With DFT (PBEsol), we obtain for Zn_In in rhombohedral InAlPAs [R3m, rhombohedral] (1 in 7) a ΔE_sub of 0.7 eV.

Calculations on a two-dimensional crystal of monoclinic ordered HfTe1.5S1.5 [Pm, monoclinic] (3 layers) with DFT (LDA) (remark: doubtful) yield a D(E) averaged from about 0.2 eV below to about 0.2 eV above E_F of 0.163 states/eV per atom.

Calculations on the (110) surface of Ti2GaAl [Pmmm] (9.3 Å film) with DFT (PBE) yield a γ_surf of 1.6 J/m².

Measurements on ZnWO4 (P2/c) find a formation enthalpy of -2.12 eV/atom (298 K). With PBE+D3(BJ), we obtain for monoclinic ZnWO4 [C2/c, monoclinic] an E_form of -1.9 eV atom⁻¹.

Calculations on trigonal Ni2Au2In3Sn3 [P3m1, trigonal] with DFT (PBE) yield a D(E) averaged from about 0.4 eV below to about 0.4 eV above E_F of 0.344 states/eV per atom.

With PBE+D3, we obtain for a sheet of Janus SnSSe [P3m1] (3 layers) (remark: doubtful) an EA of 5.7 eV.

With DFT (PBEsol), we obtain for Ti_Nb in AlB2-type NbB2 [P6/mmm, hexagonal] (1 in 8) a D(E) averaged from about 0.4 eV below to about 0.4 eV above E_F of 0.314 states/eV per atom.

With HSE06@PBE, we obtain for cubic YAl3F12 [Im-3m, cubic] a calculated E_g of 9.5 eV.